Computed values

| Crystal | Symmetry | Theory | Occupation n_3d per Cu atom | Normalized first moment of the occupied Cu 3d projected density of states about EF [eV] | Occupation n_5d per Hg atom | Normalized first moment of the occupied Hg 5d projected density of states about EF [eV] | Occupation n_4s per Ge atom | Normalized first moment of the occupied Ge 4s projected density of states about EF [eV] |
|---|---|---|---|---|---|---|---|---|
| Cu2HgGeTeSe3 | Cm | r2SCAN+rVV10 | 9.8 | -2.23 | 10 | -7.41 | 1.4 | -10.02 |